Zr5Ti3Cd4Au4 (Pm, monoclinic)
functional: r2SCAN meta-GGA
mean interatomic distance between titanium and its 9 nearest neighbouring atoms: 2.961 angstrom
mean interatomic distance between zirconium and its 9 nearest neighbouring atoms: 3.012 angstrom

CaLa4Se5 (I4/m, tetragonal), neutral interstitial C atom, relative to the pure elements, supercell of 30 atoms
functional: r2SCAN meta-GGA
ΔE_f: 1.7 eV

IrPtSi (F-43m, cubic)
functional: PET-OMAD-S (machine-learned potential)
VRH shear modulus G: 87.55 GPa
Young's modulus (Voigt–Reuss–Hill average): 234.5 GPa
C11: 444.2 GPa
C12: 142.7 GPa
C44: 59.87 GPa
VRH Poisson's ratio: 0.339

InGaAsSb (P2221), (110) surface, 13.0 Å film
functional: r²SCAN+rVV10+SOC
calculated E_g^dir: 0.743 eV